Calculated properties

r²SCAN+rVV10 predicts that LiGaSnS4 (I-4) has a formation energy per atom of -0.86 eV atom⁻¹.